Calculated properties

Sc₂OsAu (P4/mmm)
functional: hybrid DFT (HSE06)
elastic Debye temperature θD: 290.1 K

B₂PAs (I-42d)
functional: DFT-PBEsol
elastic Debye temperature θD: 824.2 K

L10 VIr (P4/mmm)
functional: BLYP
elastic Debye temperature θD: 364.1 K

NbIr₂Co (P4/mmm)
functional: hybrid DFT (HSE06)
elastic Debye temperature θD: 487.3 K